Computed values

r2SCAN meta-GGA gives an interstitial Mg atom (Mg_i) in GaAl7N8 (Cm, monoclinic) (alloy with an ordered atomic arrangement) a QTAIM charge of the Mg atom with the defect in the +2 charge state of 1.67 e and a QTAIM charge of the Mg atom with the defect in the 0 charge state of 1.67 e.